Compound & System & Functional & Shortest nonbonded distance from adsorbate H to surface Ru [Å] & Largest change in Co-Co bond length on adsorption [Å] & Largest change in Co-C bond length on adsorption [Å] \\
\hline
dicobalt hexacarbonyl tert-butylacetylene adsorbed on Ru(0001), with a full layer of H in fcc hollows & associative (non-dissociative) adsorption at 0.63 nm⁻² & r2SCAN+rVV10 & 2.92 & 0.016 & -0.012 \\